Within GGA-PBEsol, PbSiAs2 (P3m1) is found to have a D(E) averaged from about 0.2 eV below to about 0.2 eV above E_F of 0.346 states/eV per atom and an avg. Fermi velocity v_F of 6.439 10⁵ m/s.
Within GGA-PBEsol, Fe2SSe (P-6m2) (at 6 GPa) is found to have a D(E) averaged from about 0.2 eV below to about 0.2 eV above E_F of 0.941 states/eV per atom and an avg. Fermi velocity v_F of 2.683 10⁵ m/s.
cubic Ag1 Nb3 (Pm-3m, #221) (using the Zr3Ag cell parameters) was studied in GGA-PBE, where its D(E) averaged from about 0.2 eV below to about 0.2 eV above E_F equals 1.670 states/eV per atom and its avg. Fermi velocity v_F equals 2.923 10⁵ m/s.
Within r²SCAN, cubic niobium dioxide (Fm-3m, #225) (P = 6 GPa) is found to have a D(E) averaged from about 0.2 eV below to about 0.2 eV above E_F of 1.155 states/eV per atom and an avg. Fermi velocity v_F of 1.874 10⁵ m/s.
tetragonal Ba1 Hf3 O6 (P4/mmm, #123) was studied in GGA-PBEsol, where its D(E) averaged from about 0.2 eV below to about 0.2 eV above E_F equals 0.497 states/eV per atom.
tetragonal Ba2 Bi1 Nb1 O6 (P4/mmm, #123) was studied in optB86b-vdW, where its D(E) averaged from about 0.2 eV below to about 0.2 eV above E_F equals 0.119 states/eV per atom.
Ag5InSnSb (Pmm2) was studied in SCAN, where its D(E) averaged from about 0.2 eV below to about 0.2 eV above E_F equals 0.274 states/eV per atom.
Within GGA-PBE, cubic Co1 Cr2 Pb1 (Fm-3m, #225) (remark: doubtful) is found to have a D(E) averaged from about 0.2 eV below to about 0.2 eV above E_F of 0.826 states/eV per atom and a spin polarization around the Fermi energy of 6.28 %.
Within RPBE, orthorhombic Ge2 Ir1 Ni1 (Pmc21, #26) is found to have a D(E) averaged from about 0.2 eV below to about 0.2 eV above E_F of 0.298 states/eV per atom.
Within GGA-PBEsol, a sheet of NbMoS4 (+0.75% uniaxial strain in its plane, at right angles to a shortest lattice vector) is found to have a D(E) averaged from about 0.2 eV below to about 0.2 eV above E_F of 0.476 states/eV per atom, a strain energy per atom of 0.528 meV per atom and a 2D uniaxial stress σ (positive in tension) of 0.850 N/m.
hexagonal N3 Nb2 Ta1 (P-6m2, #187) (biaxial ε_∥ = -3%, (0001) plane) was studied in GGA-PBEsol, where its D(E) averaged from about 0.2 eV below to about 0.2 eV above E_F equals 0.085 states/eV per atom, its strain energy per atom equals 50.91 meV per atom and its direction-averaged in-plane stress σ_ip (positive for tension) equals -26.55 GPa.
tetragonal I1 P1 Pt8 (P-4, #81) was studied in LDA, where its D(E) averaged from about 0.2 eV below to about 0.2 eV above E_F equals 0.452 states/eV per atom.
hexagonal Al3 Rh1 (P-6m2, #187) was studied in WC, where its D(E) averaged from about 0.2 eV below to about 0.2 eV above E_F equals 0.485 states/eV per atom.
calcite-type iron borate (+1.6% uniaxial deformation along [0001], cell otherwise fixed) was studied in GGA-PBEsol (remark: not the ground state), where its D(E) averaged from about 0.2 eV below to about 0.2 eV above E_F equals 0.697 states/eV per atom, its spin polarization around the Fermi energy equals -40.75 %, its largest single-site spin moment (m_max) equals 3.917 μB, its strain energy per atom equals 0.904 meV per atom and its uniaxial stress (tension positive) equals 3.029 GPa. When unstrained FeBO3 (R-3c) is measured, the ordered moment is 4.7 μB (for Fe, 77 K).
monoclinic N4 Ti1 V2 Zr1 (P2/m, #10) (biaxial ε_∥ = +2.4%, (001) plane) was studied in LDA (remark: doubtful), where its D(E) averaged from about 0.2 eV below to about 0.2 eV above E_F equals 0.533 states/eV per atom, its strain energy per atom equals 18.17 meV per atom and its direction-averaged in-plane stress σ_ip (positive for tension) equals 12.44 GPa.
cubic ordered Mg0.75Hg0.25 (Pm-3m, #221) (using the Mg3In cell parameters) was studied in r²SCAN, where its D(E) averaged from about 0.2 eV below to about 0.2 eV above E_F equals 0.375 states/eV per atom.
tetragonal Ag1 Zr2 (I4/mmm, #139) was studied in AM05, where its D(E) averaged from about 0.2 eV below to about 0.2 eV above E_F equals 0.612 states/eV per atom and its avg. Fermi velocity v_F equals 4.189 10⁵ m/s.
rhombohedral As1 B1 In1 Sb1 (R3m, #160) was studied in LDA, where its D(E) averaged from about 0.2 eV below to about 0.2 eV above E_F equals 0.366 states/eV per atom and its avg. Fermi velocity v_F equals 8.927 10⁵ m/s.
cubic V1 Zn3 (Pm-3m, #221) (biaxial ε_∥ = -3%, (001) plane) was studied in LDA, where its D(E) averaged from about 0.2 eV below to about 0.2 eV above E_F equals 0.443 states/eV per atom, its avg. Fermi velocity v_F equals 3.814 10⁵ m/s, its strain energy per atom equals 18.88 meV per atom and its direction-averaged in-plane stress σ_ip (positive for tension) equals -8.326 GPa.
cubic F3 Hg1 Ni1 (Pm-3m, #221) was studied in GGA-PBEsol, where its D(E) averaged from about 0.2 eV below to about 0.2 eV above E_F equals 0.521 states/eV per atom, its spin polarization around the Fermi energy equals -11.08 % and its largest single-site spin moment (m_max) equals 1.676 μB.
rhombohedral C1 Hf3 N3 Zr1 (R3m, #160) (+1% uniaxial deformation along [0001]) was studied in WC, where its D(E) averaged from about 0.2 eV below to about 0.2 eV above E_F equals 0.292 states/eV per atom.
Within optB88-vdW, hexagonal Ga2 N1 P1 (P-6m2, #187) (remark: doubtful) is found to have a D(E) averaged from about 0.2 eV below to about 0.2 eV above E_F of 0.133 states/eV per atom.
Within LDA, tetragonal Al5 Cu1 Mo1 W1 (P4/mmm, #123) (shear strain of +1.5% between the [110] and [001] directions) is found to have a D(E) averaged from about 0.2 eV below to about 0.2 eV above E_F of 0.119 states/eV per atom.
Within GGA-PBEsol, cubic Ag1 In1 Li2 (F-43m, #216) is found to have a D(E) averaged from about 0.2 eV below to about 0.2 eV above E_F of 0.316 states/eV per atom and an avg. Fermi velocity v_F of 10.48 10⁵ m/s.